compound; system; theory; remark; minimum energy thermochemically required for the reaction at 0 K [eV]
gas-phase dissociative electron attachment e⁻ + ZrCl(OMe) → Zr(OMe)⁻ + Cl; -; r2SCAN-D4//ωB97X-D3(BJ); "not checked against measurements; a ground state's spin is unsure"; 4.87
gas-phase dissociative ionization e⁻ + AlCl2(OEt) → AlCl(OEt) + Cl⁺ + 2 e⁻; -; PBE0-D3(BJ)//ωB97X-D3(BJ); not checked against measurements; 17.87
NH2⁻ + SiCl(NH2)2 fragmentation channel in DEA to gaseous SiCl(NH2)3; -; PBE0-D3(BJ)//ωB97X-D3(BJ); not checked against measurements; 4.02
gas-phase DEA reaction C2F5Br + e⁻ → C2F5⁻ + Br; parent molecule: bromopentafluoroethane; r2SCAN-D4//ωB97X-D3(BJ); not checked against measurements; 1.20